## Mg$_{4}$IrIn$_{3}$ in No. 123
r2SCAN meta-GGA results
Re ε$_{r}$ at 633 nm wavelength: -23
ε″(633 nm): 18

## CaMnIn$_{5}$ in No. 123
r2SCAN meta-GGA results
lightness in the CIE L*a*b* color space: 87
a* value: -1
b*: 0.00
chroma in the CIE L*a*b* colour space: 1

## NaTi8O13 in P1
r²SCAN+U shifted to the HSE06 gap results
zero-frequency electronic refractive index: 2.38
high-frequency dielectric constant: 5.67
real part of the complex refractive index at 589 nm: 2.96
birefringence in the long-wavelength limit: 0.141
589 nm birefringence: 0.830
photon energy hν at the 1 per micron onset of direct absorption: 1.61 eV

## Sr3Ga3TaSi2O14 in P321
r2SCAN meta-GGA results
compression modulus: 106 GPa

## YPaV2O8 in I-4m2
r2SCAN meta-GGA results
electron density-of-states effective mass: 5.9 m₀
conduction-band effective DOS at 300 K: 3.6e+20 cm⁻³
gap to the next-higher conduction band in the same spin channel: 0.18 eV
ΔE from CBM to opposite-spin CBM: 0.06 eV
hole effective mass m$_{h}$*: 3.3 m₀
valence-band density-of-states effective mass: 5.8 m₀

## Ca5Pd2Bi in I4/mcm
r2SCAN meta-GGA results
remark: metallic, and in good metals electrons carry most of the heat
Pugh ratio (K/G): 2.10
longitudinal speed of sound: 3.69 km s⁻¹
sound velocity v$_{T}$ (shear mode): 1.99 km s⁻¹
average sound velocity: 2.22 km s⁻¹
θ$_{Debye}$: 217 K
minimum lattice thermal conductivity κ$_{min}$: 0.46 W/m-K

## Mg$_{3}$Rh$_{3}$Ga$_{2}$B in No. 189
r2SCAN meta-GGA results
magnitude of C$_{Q}$(B): 0.506 MHz
frequency of the uppermost B NQR line: 0.253 MHz

## MgZn(TeO$_{3}$)$_{2}$ in No. 15
HSE06 hybrid DFT results
theoretical direct band gap: 4.05 eV
theoretical band-gap energy (incl. SOC): 4.03 eV
theoretical direct band gap with SOC: 4.03 eV

## Mn6Ge2CN in P-4m2
r2SCAN meta-GGA results
⟨V$_{Bader}$⟩(Mn): 11.0 Å³
⟨V$_{Bader}$⟩(Ge): 20.8 Å³
⟨V$_{Bader}$⟩(C): 10.6 Å³
⟨V$_{Bader}$⟩(N): 10.0 Å³

## Pr$_{2}$MoB$_{2}$O$_{9}$ in No. 2
r2SCAN meta-GGA results
m$_{e}$*: 22.00 m₀

## Cu$_{2}$PaF$_{8}$ in No. 42
r²SCAN+U results
μ$_{0M}$: 0.082 T

## Ba$_{4}$AsH$_{5}$ in No. 12
r²SCAN+rVV10 results
E$_{hull}$: 80 meV atom⁻¹
atomization energy per atom: 3.13 eV/atom
mass density: 4.24 g/cm3

## Zr$_{4}$C$_{3}$ in No. 12
r2SCAN meta-GGA results
average net Bader charge per Zr atom: 1.60 e
average net Bader charge per C atom: -2.14 e

## CoGe$_{13}$Si$_{17}$P in No. 6
r2SCAN meta-GGA results
Si 3p orbital occupancy per atom: 2.7
occupied Si 3p band center relative to the Fermi level: -3.96 eV
P 3p orbital occupancy per atom: 3.6
occupied P 3p band center relative to the Fermi level: -4.27 eV

## SrMg$_{4}$Sn$_{2}$ in No. 136
r2SCAN meta-GGA results
partial DOS of Sr 4d states at E$_{F}$ per eV and Sr atom: 0.62
partial DOS of Sn 5s states at E$_{F}$ per eV and Sn atom: 0.032
partial DOS of Sn 5p states at E$_{F}$ per eV and Sn atom: 0.31

## Fe$_{2}$CoSi in No. 99
r2SCAN meta-GGA results
interband imaginary permittivity ε″ at 0.5 eV: 29
interband imaginary permittivity ε″ at 0.75 eV: 29
interband imaginary permittivity ε″ at 1 eV: 31
interband imaginary permittivity ε″ at 1.25 eV: 38
interband imaginary permittivity ε″ at 1.5 eV: 28
interband imaginary permittivity ε″ at 2 eV: 27

## SbP$_{2}$O$_{6}$ in No. 63
r2SCAN meta-GGA results
d$_{NN}$(P–O): 1.48 Å
d$_{NN}$(Sb–O): 2.23 Å

## calcium magnesium diphosphate (CaMgP$_{2}$O$_{7}$) in No. 2
r2SCAN meta-GGA results
linear pressure coefficient of E$_{g}$: 47.3 meV/GPa
theoretical V(dE_g/dV): -3.39 eV
theoretical a$_{V}$ (lowest direct gap): -3.39 eV
bulk modulus B: 71.6 GPa

## CdCr2(P2O7)2 in P-1
r²SCAN+U results
volume per atom: 12 Å3/atom

## ThPtAl in No. 189
r2SCAN meta-GGA results
volume per atom: 21 Å3/atom

## Ca$_{2}$Ag$_{3}$ in No. 64
r2SCAN meta-GGA results
volume-normalized absorption cross section of a small nanosphere in water (400–700 nm): 51 μm²/μm³
volume-normalized absorption cross section of a small nanosphere in water (700–1350 nm): 3.8 μm²/μm³

## ThZrF8 in P21/c
r2SCAN meta-GGA results
electron effective mass along b: 3.3 m₀

## Sc$_{2}$HfPt$_{3}$ in No. 71
r2SCAN meta-GGA results
Fermi-level DOS including spin-orbit effects: 0.40 per eV per atom
E$_{coh}$ (SOC): 6.18 eV/atom

## ordered Ba$_{0.75}$Sr$_{0.25}$Zn$_{2}$ in No. 156
r2SCAN meta-GGA results
D(E$_{F}$): 0.53 per eV per atom